DFT results

DFT (r2SCAN) gives BaC6 (space group P63/mmc) a ρ_calc of 4.06 g cm⁻³, a signed distance to the hull of all other phases (positive above) of -33 meV/atom, a crystal binding energy relative to isolated atoms of 6.96 eV/atom and an electronic density of states at the Fermi level N(E_F) of 0.21 per eV per atom. r2SCAN+U predicts that O₇Sb₂Ti₂ (space group No. 4) has a ρ_calc of 5.22 g cm⁻³ and a signed distance to the hull of all other phases (positive above) of 75 meV/atom. r2SCAN+rVV10 predicts that RbNaAl2Bi2Sb6 (space group Pmn21) has a ρ_calc of 5.52 g cm⁻³, a signed distance to the hull of all other phases (positive above) of 17 meV/atom and a crystal binding energy relative to isolated atoms of 2.86 eV/atom. DFT (r2SCAN) predicts that BeLi₆O₄ (space group No. 59) has a ρ_calc of 2.13 g cm⁻³, a signed distance to the hull of all other phases (positive above) of 13 meV/atom and a crystal binding energy relative to isolated atoms of 4.40 eV/atom.